First-principles data

At the SevenNet-0 (machine-learned potential) level, the rubidium sodium niobium selenide Rb$_2$NaNbSe$_4$ in #121 shows an incompressibility of 14 GPa.

According to PET-OMat-S (machine-learned potential), NaAgGe2H6 in Pm has an incompressibility of 11 GPa.

At the PET-MAD-S 1.6 (machine-learned potential) level, Ti4As4TeSe3 in C2 shows an incompressibility of 93 GPa.

According to MACE-MPA-0 (machine-learned potential), intermetallic IrNi in #59 has an incompressibility of 285 GPa.

According to PBEsol, the lithium calcium iridium hydride LiCaIrH$_6$ in #216 has an incompressibility of 50 GPa.

According to SevenNet-l3i5 (machine-learned potential), the barium palladium bismuth oxide BaPdBi$_2$O$_6$ in #146 has an incompressibility of 65 GPa.

At the MACE-MPA-0 (machine-learned potential) level, Ti$_3$GeTe$_8$ in #3 shows an incompressibility of 45 GPa.

According to rVV10, RhClIBr in #5 has an incompressibility of 24 GPa.

According to PBEsol, intermetallic Ca$_2$NiPdIn$_4$ in #38 has an incompressibility of 67 GPa.

At the MACE-MPA-0 (machine-learned potential) level, Cu2AuIn in P4/mmm shows an incompressibility of 110 GPa.

At the PBEsol level, intermetallic TaW$_5$Li$_4$ in #65 shows an incompressibility of 74 GPa.

According to PET-OMat-S (machine-learned potential), the rubidium potassium selenide RbKSe in #129 has an incompressibility of 14 GPa.

At the r2SCAN level, GeSi$_5$C$_6$ in #21 shows an incompressibility of 221 GPa.

According to PBEsol, NiAsS in #31 has an incompressibility of 130 GPa.

At the PET-OMat-S (machine-learned potential) level, Ca4PI5 in C2/m shows an incompressibility of 17 GPa.

At the HSE06 level, Sr$_2$H$_3$Br in #164 shows an incompressibility of 36 GPa.

According to PET-OMAD-S (machine-learned potential), intermetallic HfTi$_2$Al$_4$ in #139 has an incompressibility of 103 GPa.

At the PBEsol level, intermetallic YScNi$_4$Ga$_2$ in #187 shows an incompressibility of 116 GPa.

At the HSE12 level, Ca$_3$GeO$_5$ in #215 shows an incompressibility of 105 GPa.

According to PET-OMat-S (machine-learned potential), intermetallic NbPt$_3$ in #139 has an incompressibility of 246 GPa.

At the PET-MAD-S 1.6 (machine-learned potential) level, the lithium titanium rhodium germanide LiTiRhGe in #216 shows an incompressibility of 136 GPa.

At the PET-MAD-S 1.6 (machine-learned potential) level, the rubidium zinc antimonide RbZnSb in #194 shows an incompressibility of 27 GPa.

At the SevenNet-l3i5 (machine-learned potential) level, TlAsF$_4$ in #5 shows an incompressibility of 9 GPa.

According to optB88-vdW, LiPd2H in Fd-3m has an incompressibility of 73 GPa.

According to PET-OMAD-S (machine-learned potential), BaMg2SbBi in P3m1 has an incompressibility of 36 GPa.

According to rVV10, Cr4Se5S3 in Cm has an incompressibility of 48 GPa.

According to PBEsol, intermetallic TiNbMoZn in #99 has an incompressibility of 166 GPa.

At the MACE-MPA-0 (machine-learned potential) level, the strontium zinc oxide SrZn$_2$O$_3$ in #71 shows an incompressibility of 119 GPa.

At the PET-OMat-S (machine-learned potential) level, the titanium rhodium silicide Ti$_2$RhSi$_2$ in #127 shows an incompressibility of 168 GPa.

At the PBEsol level, intermetallic AuPd$_2$Zn in #139 shows an incompressibility of 176 GPa.

According to LDA, half-Heusler VCoGe has an incompressibility of 210 GPa.

At the PBEsol level, Fe in #225 (under 7.5 GPa) (remark: doubtful) shows an incompressibility of 354 GPa. As measured, Fe (Im-3m) at ambient pressure has a bulk modulus of 168.3 GPa (300 K).